crystal & symmetry & theory & result \\
\hline
In2BeSe4 & No. 121 & r²SCAN+rVV10 & electron mass m* in the basal (ab) plane 0.15 m0; electron effective mass m_e* along the c direction 0.28 m0 \\
Ag2BaGeSe3S & No. 8 & r²SCAN+rVV10 shifted to the HSE06 gap & theoretical excess of the optical onset over the energy gap 1.28 eV; photon energy at which the direct absorption coefficient reaches 10 μm⁻¹ 2.83 eV; α_direct at λ = 589 nm 0.15 per μm; ideal solar conversion efficiency of a 0.5 micron thick PV cell without phonon-assisted absorption 6.3 % \\
NbCuTl2S4 & No. 70 & r²SCAN+rVV10 & shortest Nb–S bond length 2.28 Å; shortest Cu–S bond length 2.32 Å; shortest Tl–S bond length 3.31 Å \\
In4Au2Pt & No. 2 & r2SCAN & volume per atom 22.5 Å3/atom \\
Mg3In2Sn & Cmmm & r2SCAN & interband contribution to ε_2 at 3 eV 7.8; interband contribution to ε_2 at 5 eV 1.3 \\
Fe2CaSrAs2F2 & No. 99 & r2SCAN & elastic stiffness C11 133 GPa; elastic stiffness C12 39.5 GPa; elastic stiffness C13 47.3 GPa; elastic stiffness C33 93.6 GPa; elastic stiffness C44 43.2 GPa; elastic stiffness C66 44.9 GPa \\
HfCl4 & No. 13 & HSE06 & theoretical energy band gap 5.19 eV \\
MnGe & No. 191 & r2SCAN & shortest Mn–Ge bond length 2.52 Å \\
AlAuMn & No. 194 & r2SCAN & wavelength of the dip in reflectivity 650 nm; dip reflectance 52 % \\
AgLa3N3 & No. 123 & r2SCAN & 450 nm reflectance 26 %; 550 nm reflectance 22 %; 633 nm reflectance 22 %; 650 nm reflectance 22 % \\
CuCo3P4O16 & No. 6 & r²SCAN+U & theoretical minimum direct band gap 0.46 eV \\
BaZnOTe & P63mc & r²SCAN+rVV10 & n(Ba 5p) per atom summed over filled states 5.9; Ba 5p-band center vs. VBM (occupied states) -11.71 eV; n(Zn 3d) per atom summed over filled states 9.9; Zn 3d-band center vs. VBM (occupied states) -6.25 eV; n(O 2p) per atom summed over filled states 5.4; O 2p-band center vs. VBM (occupied states) -2.00 eV \\
Zn2Cu2Hf & No. 59 & r2SCAN & 400–700 nm absorption cross section per volume of a sphere in water in the small-particle limit 19 μm²/μm³; 700–1350 nm absorption cross section per volume of a sphere in water in the small-particle limit 5.2 μm²/μm³ \\
Ir2RhCo & No. 139 & r2SCAN & average net Bader charge per Co atom 0.57 e; average net Bader charge per Rh atom 0.00 e; average net Bader charge per Ir atom -0.29 e \\
Al2CuZr5 & No. 55 & r2SCAN & magnitude of e²qQ/h at the Al site 3.69 MHz; highest zero-field quadrupole resonance frequency of the Al nuclei 1.11 MHz \\
TlC3ON3 & No. 15 & r2SCAN & thallium electric field gradient (V_zz) 4.73 ×10²¹ V/m²; electric field gradient asymmetry η at the thallium nucleus 0.58; oxygen electric field gradient (V_zz) -20.7 ×10²¹ V/m²; electric field gradient asymmetry η at the oxygen nucleus 0.69; magnitude of e²qQ/h at the O site 12.8 MHz; highest zero-field quadrupole resonance frequency of the O nuclei 3.57 MHz \\
TiLiI4 & No. 10 & r²SCAN+U+rVV10 & b-axis electron effective mass 6.0 m0; effective electron mass at 19° to the [101] direction 7.4 m0; effective electron mass at 22° to the [10−1] direction 16 m0 \\
ErTbK2Te4 & No. 10 & r²SCAN+rVV10 & volume per atom 34.6 Å3/atom \\
Mg4Cu2Zn & R-3m & r2SCAN & Cu 3d partial density of states at the Fermi level per eV per Cu atom 0.040; Zn 3d partial density of states at the Fermi level per eV per Zn atom 0.005 \\
CuS2O6F2 & P-1 & r²SCAN+rVV10 & electron effective mass m_e* at 3° from a 27 m0 \\
AuAgSe2 & No. 14 & r2SCAN & average net Bader charge per Ag atom 0.35 e; average net Bader charge per Au atom 0.16 e; average net Bader charge per Se atom -0.26 e \\
ZnAuIrTi & No. 99 & r2SCAN & modulus of rigidity 67.4 GPa; E-modulus 179 GPa; Poisson's ratio 0.33; density 13.6 g cm⁻³; bulk modulus under hydrostatic loading 171 GPa; universal elastic anisotropy index 0.27 \\
YCoGe2 & Immm & r2SCAN & average net Bader charge per Y atom 1.68 e; average net Bader charge per Co atom -0.57 e; average net Bader charge per Ge atom -0.56 e \\
AgPd2Rh3Se8 & R3m & r2SCAN & bare Drude plasma energy 2.28 eV; smallest principal Drude plasma energy ħω_p 2.20 eV; lowest plasmon excitation energy 19.49 eV; solar energy absorption of an opaque layer 53 %; visible light transmittance of a 10 nm film 27 %; hyperbolic bandwidth 0.00 eV \\